Simulation summary

formula & symmetry & case & theory & result \\
\hline
K2NiF4-type barium orthostannate & - & (001) face, top layer O, then Ba & DFT-r2SCAN & perpendicular relaxation of the outermost oxygen atoms away from the slab's central plane -0.02 Å \\
La$_{3}$CuO$_{2}$S$_{3}$ & Pnma & (100) face, top layer S, then LaO, from the bulk band edges & DFT-HSE06 & ionisation energy 5.19 eV \\
Rb$_{2}$Mo$_{3}$O$_{9}$(SeO$_{3}$) & P6$_{3}$ & (0001) face, top layer Rb, then 3 O, from the bulk band edges & DFT-r2SCAN & electron affinity χ 3.62 eV \\
HgCdS2 & Pmn21 & In on Cd's site & r²SCAN+rVV10 with HSE06 band edges & ε(+/0) − E$_{v}$ 1.23 eV; E$_{c}$ − ε(+/0) 0.01 eV \\